Simulation summary

a 5-layer stack of InSe in AbbA BccB CaaC BccB AbbA stacking, sites lettered from the bottom, anions in capitals
functional: rev-vdW-DF2 with spin-orbit coupling
remark: not checked against measurements
mean electrostatic potential at the atomic positions in layer 2 referenced to that in layer 1 (bottom layer counted first): 12.4 mV
mean electrostatic potential at the atomic positions in layer 3 referenced to that in layer 2 (bottom layer counted first): -7.3 mV
mean electrostatic potential at the atomic positions in layer 4 referenced to that in layer 3 (bottom layer counted first): 7.3 mV
mean electrostatic potential at the atomic positions in layer 5 referenced to that in layer 4 (bottom layer counted first): -12.4 mV

6-layer stack of BN in Ab Bc Ca Ab Ca Ab stacking, sites lettered from the bottom, anions in capitals
functional: DFT (LDA)
remark: not checked against measurements
mean electrostatic potential at the atomic positions in layer 2 referenced to that in layer 1 (bottom layer counted first): 163.4 mV
mean electrostatic potential at the atomic positions in layer 3 referenced to that in layer 2 (bottom layer counted first): 147.8 mV
mean electrostatic potential at the atomic positions in layer 4 referenced to that in layer 3 (bottom layer counted first): 141.7 mV
mean electrostatic potential at the atomic positions in layer 5 referenced to that in layer 4 (bottom layer counted first): -136.7 mV
mean electrostatic potential at the atomic positions in layer 6 referenced to that in layer 5 (bottom layer counted first): 126.2 mV